Computed values

According to optB86b-vdW on r²SCAN geometries, substitutional Ge on the W site (GeW) in cubic WN [No. 221] (remark: not checked against measurements) has a Ge impurity formation energy, referenced to bulk Ge and bulk W of 3.87 eV.

According to r²SCAN + T-matrix, interstitial P (P(i)) in cubic BN (in the q = +3 charge state) (remark: not checked against measurements; the defect's scattering is probably a little low; a charged defect's resonance can depend on the cell's size) has a frequency of the lowest phonon-scattering resonance, sharp or broad, determined from scattering phase shifts of 8.7 THz.